Calculated properties

Calculations on orthorhombic Lu7Te [Cmcm] with r²SCAN yield a formation energy of -0.33 eV atom⁻¹.
Calculations on trigonal PbMgCdBr6 [P-31c] with r²SCAN+rVV10 yield a Vzz(Pb) of -0.62 ×10²¹ V/m², a lead electric field gradient (EFG) asymmetry parameter of 0.00, a Vzz(Mg) of 0.00 ×10²¹ V/m², a Vzz(Cd) of 0.65 ×10²¹ V/m², a cadmium electric field gradient (EFG) asymmetry parameter of 0.00 and a Vzz(Br) of -19.0 ×10²¹ V/m².
With r²SCAN, we obtain for Ta2Fe3Ru [P63/mmc] a logarithmic derivative of the magnetic moment with respect to volume of 1.71 and an incompressibility K of 198 GPa.
With r²SCAN, we obtain for rhombohedral BaIn2Sn9 [R-3m] a number of electrons in occupied 5p states per Ba atom of 6.0, a centroid of the occupied Ba 5p PDOS (EF = 0) of -14.60 eV, a number of electrons in occupied 5s states per In atom of 1.7, a centroid of the occupied In 5s PDOS (EF = 0) of -4.24 eV, a number of electrons in occupied 5p states per In atom of 1.3 and a centroid of the occupied In 5p PDOS (EF = 0) of -3.28 eV.
Calculations on monoclinic SrCoPaO5 [C2/c] with r²SCAN+U yield a magnetization M of 0.00 μB/atom.
Calculations on rhombohedral Li4Ta3NbO12 [R3] with r²SCAN yield a C15 of 0.3 GPa.
Calculations on orthorhombic TeSe [Fddd] with r²SCAN+rVV10 yield a conduction-band effective mass along b of 0.39 m_e, an electron effective mass along the c axis of 0.48 m_e and an electron effective mass along [100] of 3.0 m_e.
Calculations on rhombohedral Y3Mg2TiS8 [R-3m] with r²SCAN yield a bulk modulus K of 69 GPa.
With r²SCAN, we obtain for tetragonal ScZr2Ga9 [P4/mmm] an interband ε2 at 0.5 eV of 95, an interband ε2 at 0.75 eV of 39, an interband ε2 at 1 eV of 27, an interband ε2 at 1.25 eV of 25, an interband ε2 at 1.5 eV of 21 and an interband ε2 at 2 eV of 21.
Calculations on BiInMoO6 [P-31c] with r²SCAN yield an average electron effective mass of 0.63 m_e.
Calculations on orthorhombic TlSn2SbO8 [Cmmm] with r²SCAN yield a modulus of the antimony nuclear quadrupole coupling e²Qq/h of 101 MHz and a highest ν_NQR(Sb) of 30.2 MHz.
With r²SCAN+rVV10, we obtain for orthorhombic Cs2MnNbSe4 [Fddd] a V/N of 34.0 Å³/atom.